First-principles data

Formula & Space group & System & measured & Method & Remark & Result \\
\hline
paraguanajuatite (Bi$_{2}$Se$_{3}$) & - & 2D sheet, 1-layer & - & PBE+D3 & - & ionisation energy 5.94 eV \\
Ti$_{2}$Al$_{5}$ & #166 & - & - & MACE-MPA-0 (machine-learned potential) & - & compression modulus 93 GPa \\
FeCoSeTe & #25 & 2D sheet, 1-layer & - & LDA & - & N(E) within ~0.2 eV of E$_{F}$ 0.483 states/eV per atom \\
MgO & Fm-3m & - & band gap 7.7 eV (direct, optical) & HSEsol & - & calculated smallest valence-to-conduction band gap at the same k-point 6.074 eV \\
ZrCuSi$_{2}$ & #129 & neutral Cu-site vacancy, 32-atom supercell & - & GGA-PBEsol & - & N(E) within ~0.4 eV of E$_{F}$ 0.388 states/eV per atom \\
Fe4B3 & C2/c & - & - & PET-OMat-S (machine-learned potential) & - & compression modulus 233 GPa \\
Sn$_{2}$Ge$_{2}$TeSe$_{3}$ & - & 2D sheet & - & MACE-MPA-0 (machine-learned potential) & - & mixing energy relative to isostructural SnGeSe$_{2}$ and SnGeTe$_{2}$ sheets 23.42 meV atom⁻¹ \\
HfSi2C3 & Cmc21 & (110) surface, 14.9 Å film & - & HSEsol & - & calculated smallest valence-to-conduction band gap at the same k-point 1.039 eV \\
Ta2GaC MAX phase & P63/mmc & - & - & GGA-PBEsol & - & formation energy -0.58 eV/atom \\
K$_{2}$WCl$_{6}$ & #225 & Tl substitutional on K, 1/8 substitution & - & r²SCAN & doubtful: it includes the strain energy of another functional's geometry & energy of substitution 2.07 eV \\
Pb2SSe & R-3m & (11-20) surface, 6.4 Å film & - & CHGNet 0.3.0 (machine-learned potential) & - & surface energy per unit area 0.21 J m⁻² \\
ZnSiN$_{2}$ & #166 & (11$\bar{2}$0) face, film thickness 7.1 Å & - & GGA-PBEsol & - & mean nearest-neighbor separation 1.900 Å; film thickness measured between the outermost atomic centers 5.780 Å; minimum nearest-neighbour distance 1.809 Å \\